Simulation summary

ZrPI (P3m1), 2D sheet, 1 layer / PBE+D3(BJ) / electron effective mass: 0.58 mₑ
ordered Cs0.5Rb0.5Cl (P4/mmm) / LDA / largest normal-mode wavenumber at the simulation cell's Brillouin-zone center: 156.1 cm-1 / mixing energy relative to RbCl and CsCl in the Pm-3m structure: 12.45 meV per atom
aluminum nitride(11-20) surface, 9.4 Å film / HSE06@PBE / ionization energy: 6.8 eV; vs experiment: AlN (P63mc): ionisation energy 9.5 eV (air-exposed epitaxial film, unchanged after sputter and anneal, synchrotron ARUPS)
C, P substituting for C in a sheet, 3.12% P / r²SCAN / thickness excluding van der Waals radii: 1.266 angstrom / mean distance between the dopant and its 3 nearest neighbours: 1.751 angstrom / areal strain based on area per atom: 1.092 %
Bi2InSbS6 (Cm), 2D sheet, 1 layer / PBE+D3(BJ) / calculated bandgap: 1.4 eV
B3N2P (P3m1), C replacing N (C_N) (site 2 of 2), 1 in 8 / revTPSS / density of states N(E) averaged over approximately EF ± 0.4 eV: 0.042 states/eV per atom
Bi2InSbTe6, neutral Bi vacancy defect (v_Bi) (site 1 of 2) in a sheet, 20-atom cell / HSE06 / calculated maximum bandgap in the neighbourhood of the Fermi energy: 0.504 eV / calculated E_gap (HOMO-LUMO): 0.000 eV
barium iron tantalate (P4/mmm) / PET-OMat-S (machine-learned potential) / Voigt–Reuss–Hill shear modulus: 91.58 GPa / isotropic Young's modulus in the Voigt–Reuss–Hill (VRH) scheme: 226.2 GPa / elastic stiffness constant C11: 290.6 GPa / elastic stiffness constant C12: 90.90 GPa / elastic stiffness constant C13: 86.94 GPa / elastic stiffness constant C33: 194.1 GPa